First-principles data

Task: estimate the HSE06-D3(BJ)//r²SCAN+rVV10 result for the reaction O-Al(OiPr)2* + H2O → O-Al(OH)(OiPr)* + iPrOH (co-reactant's ligand exchange; following O-H* + Al(OiPr)3 → O-Al(OiPr)2* + iPrOH; the grafted Al is bonded to one O and one OH of the surface) on SiO2(101) (α-cristobalite, 4.9 single silanols/nm²) (1.63 nm² supercell).
Answer: position of the reacted slab's lowest empty electronic state relative to E_vac after release of any product gas -1.55 eV